Calculated properties

When GeSi2As3 (C2/m, no. 12) is calculated with r2SCAN+rVV10, the elastic constant (C46) is 17.7 GPa.

We ran r2SCAN meta-GGA on TiPdPtCu (F-43m, no. 216) and found that its absorption of a small sphere in water (400 to 700 nm) is 11 μm²/μm³ and its absorption of a small sphere in water (700 to 1350 nm) is 6.4 μm²/μm³.

We ran r2SCAN meta-GGA on Ca5CuGa4 (P4/mmm, no. 123) and found that its interband ε2 (3 eV) is 7.5 and its interband ε2 (5 eV) is 4.0.

When HgInGaTe4 (I-4, no. 82) is calculated with r2SCAN+rVV10, the bulk over shear modulus is 1.84, the longitudinal sound speed is 2.93 km/s, the transverse sound speed is 1.65 km/s, the mean sound speed is 1.83 km/s, the Debye temperature is 170 K and the minimum lattice thermal conductivity is 0.33 W/(m K).

We ran r2SCAN meta-GGA on Sc4Ni2ZnGa (R-3m) and found that its resistivity times mean free path along worst axis is 11.3 ×10⁻¹⁶ Ω m².

We ran r2SCAN meta-GGA on Ca2Ru2Zn (Immm, no. 71) and found that its unscreened plasma energy of free electrons is 5.07 eV, its least unscreened plasma energy over polarisations is 2.40 eV, its lowest plasmon is 11.15 eV, its sunlight absorbed by an opaque piece is 46 %, its daylight through a 10 nm film is 27 % and its width of hyperbolic range is 0.52 eV.

We ran r2SCAN meta-GGA on Pt6Cu5Sn (Immm, no. 71) and found that its interband ε2 (0.5 eV) is 46, its interband ε2 (0.75 eV) is 30, its interband ε2 (1 eV) is 25, its interband ε2 (1.25 eV) is 22, its interband ε2 (1.5 eV) is 18 and its interband ε2 (2 eV) is 18.

When ThWO4(TeO3) (P21/c) is calculated with r2SCAN meta-GGA, the electrons per atom (filled shells, Th 6d) is 1.3, the band centre from the valence band top (filled shells, Th 6d) is -3.36 eV, the electrons per atom (filled shells, Th 5f) is 0.6, the band centre from the valence band top (filled shells, Th 5f) is -2.20 eV, the electrons per atom (filled shells, W 5d) is 3.1 and the band centre from the valence band top (filled shells, W 5d) is -4.12 eV.

We ran r2SCAN meta-GGA on MnPd14Al (P4/mmm, no. 123) and found that its field gradient Vzz (Mn) is -0.25 ×10²¹ V/m², its field gradient's asymmetry (Mn) is 0.00, its quadrupole coupling size (Mn) is 2.00 MHz, its highest NQR line (Mn) is 0.601 MHz, its field gradient Vzz (Al) is -0.40 ×10²¹ V/m² and its field gradient's asymmetry (Al) is 0.00.

When Hf3RhPd2Al3 (P-62m, no. 189) is calculated with r2SCAN meta-GGA, the density is 10 g/cm³.

We ran r2SCAN+rVV10 on BaSrPtZn (R3m, no. 160) and found that its field gradient Vzz (Ba) is -5.72 ×10²¹ V/m², its field gradient's asymmetry (Ba) is 0.00, its quadrupole coupling size (Ba) is 32.6 MHz, its highest NQR line (Ba) is 16.3 MHz, its field gradient Vzz (Sr) is -0.67 ×10²¹ V/m² and its field gradient's asymmetry (Sr) is 0.00.

When BaAu2GaSn (P4/nmm, no. 129) is calculated with r2SCAN meta-GGA, the plasma frequency is 4.49 eV, the rms Fermi velocity is 6.04 ×10⁵ m/s, the resistivity times mean free path is 17.7 ×10⁻¹⁶ Ω m², the lowest plasma frequency is 2.36 eV, the highest plasma frequency is 5.24 eV and the resistivity times mean free path along best axis is 13.1 ×10⁻¹⁶ Ω m².